Computed values

CrPd2 [P21/m], +1.2% biaxial strain in the (001) plane by PBEsol => density of states within about 0.4 eV of the Fermi level 1.125 states/eV per atom, largest spin moment on one atom 2.804 μB, energy relative to the unstrained cell 2.733 meV/atom, mean in-plane stress, positive in tension 2.498 GPa
NaTi2O4 [Fd-3m] by r2SCAN => density of states within about 0.4 eV of the Fermi level 0.334 states/eV per atom, energy relative to the Pnma structure 39.44 meV/atom
Sr3Ta2TiO9 [P-3m1] by HSE06 => density of states within about 0.4 eV of the Fermi level 0.194 states/eV per atom, shear modulus (Hill average) 97.81 GPa, Young's modulus (Hill average) 250.6 GPa, elastic constant C11 313.7 GPa, elastic constant C12 119.5 GPa, elastic constant C13 138.7 GPa
orthorhombic CaVO3 [Pnma] by PBEsol => density of states within about 0.4 eV of the Fermi level 0.391 states/eV per atom, shear modulus (Hill average) 108.4 GPa, Young's modulus (Hill average) 275.7 GPa, Poisson's ratio (Hill average) 0.272, longitudinal speed of sound in a polycrystal 8.848 km/s, transverse speed of sound in a polycrystal 4.951 km/s
SrCa2Cr3Ni3P6 [F222], at 3 gigapascals by PBEsol => density of states within about 0.4 eV of the Fermi level 0.604 states/eV per atom
W3TaS6Te2 [Imm2] by HSE06+D3(BJ) => density of states within about 0.4 eV of the Fermi level 0.207 states/eV per atom
μ-Nb7Co6, at 4 gigapascals by r2SCAN => density of states within about 0.4 eV of the Fermi level 0.984 states/eV per atom
Sr2AgHgBi2 [P3m1], biaxial ε_∥ = +1.5%, (0001) plane by HSE06 => density of states within about 0.4 eV of the Fermi level 0.199 states/eV per atom
TaCo [Pmma] by v2-sregTM => density of states within about 0.4 eV of the Fermi level 1.054 states/eV per atom
Al6N3PAs2 [P3m1] by PBEsol => density of states within about 0.4 eV of the Fermi level 0.104 states/eV per atom
Ir6LiAl5 [Cmmm], +1.5% [001] uniaxial strain by PBEsol => density of states within about 0.4 eV of the Fermi level 0.206 states/eV per atom, uniaxial stress, positive in tension 4.742 GPa
Pt2NiZn [I4/mmm], ferromagnetic configuration by PBEsol (remark: doubtful: the average over energy may be far from the value at the Fermi level itself, and can even change the other way) => density of states within about 0.4 eV of the Fermi level 0.915 states/eV per atom